Simulation summary

| Crystal | System | Functional | Remark | Bader charge of the attacked Ti [e] | Bader charge of the leaving O [e] | Bader charge of the molecule's O [e] | Bader charge of the transferred H [e] |
|---|---|---|---|---|---|---|---|
| a-TiSi$_2$O$_6$ | reaction Ti-O + H2O → Ti-OH + H-O of one molecule with one Ti-O bond, at one 1.8 Å bond picked as typical, with the attacked Ti bonded to 5 O, and the leaving O to 1 Si and 1 Ti at an angle of 123° to the bond, at the transition state | r2SCAN+rVV10 | a learned potential made the glass; the attacked bond doesn't fully break; a higher saddle may lie on the way | 2.35 | -1.48 | -1.23 | 0.69 |